Simulation summary

* hexagonal BiH3S3O12 (P6_3, #173): r2SCAN S 3p PDOS per atom integrated over occupied states 1.3, mean energy of the filled sulfur 3p states measured from the valence band edge -6.30 eV, O 2p PDOS per atom integrated over occupied states 4.9, mean energy of the filled oxygen 2p states measured from the valence band edge -3.06 eV
* Sr2Ir2Ge2B (C2/m): r2SCAN B 2p PDOS per atom integrated over occupied states 2.5, mean energy of the filled boron 2p states measured from the Fermi level -3.55 eV
* tetragonal ordered CrMnFeGe0.5Si0.5 (P-4m2, #115): r2SCAN Cr 3d PDOS per atom integrated over occupied states 5.1, mean energy of the filled chromium 3d states measured from the Fermi level -2.50 eV, Mn 3d PDOS per atom integrated over occupied states 5.7, mean energy of the filled manganese 3d states measured from the Fermi level -2.86 eV, Fe 3d PDOS per atom integrated over occupied states 6.8, mean energy of the filled iron 3d states measured from the Fermi level -2.87 eV
* hexagonal MnZr3Hf3Te2 (P-62m, #189): r2SCAN Hf 5d PDOS per atom integrated over occupied states 3.2, mean energy of the filled hafnium 5d states measured from the Fermi level -1.87 eV, Zr 4d PDOS per atom integrated over occupied states 3.3, mean energy of the filled zirconium 4d states measured from the Fermi level -2.05 eV, Mn 3d PDOS per atom integrated over occupied states 5.8, mean energy of the filled manganese 3d states measured from the Fermi level -2.35 eV